DFT-r2SCAN gives an excess helium atom in a-Ru50Ta50 (single cell, lowest-energy site, Ta neighbors at 1.98, 2.13 and 2.56 Å, no ZPE) (remark: not checked against measurements; a learned potential made the glass) an E_s at the lowest-energy site per atom, relative to gas-phase He of 2.40 eV.

RPBE on rescaled r2SCAN geometries predicts that an excess carbon atom in a-W36Si14N50 (in one cell, at the most stable site, with nearby atoms Si 1.82, W 2.19, W 2.20, W 2.31, W 2.45, W 2.71 Å away, without zero-point energy) (remark: not checked against measurements; the glass itself settled at a site, which makes this unsure; a cell of the glass isn't fully settled; a learned potential made the glass) has a dissolution energy at the most stable site, per atom, with diamond as reference of 0.19 eV.

RPBE on rescaled r2SCAN geometries gives an extra C atom in amorphous Ta4N (mean over cells, without zero-point energy) (remark: not checked against measurements; a cell of the glass isn't fully settled; a most stable site has a host atom moved to another place, and a lower one may have been missed; the glass itself settled at a site, which makes this unsure; a learned potential made the glass) a dissolution energy at the most stable site, per atom, with diamond as reference of -1.52 eV.

RPBE on rescaled r2SCAN geometries predicts that an excess sulfur atom in a-TiSi (one supercell, lowest-energy site, Ti at 2.36, 2.39, 2.41, 2.43 and 2.50 Å, without ZPE) (remark: not checked against measurements; a site's energy may be too low, if the glass itself settled; a most stable site has a host atom moved to another place, and a lower one may have been missed; a learned potential made the glass) has a dissolution energy per atom from gaseous triplet S2 at the most stable site of -1.67 eV.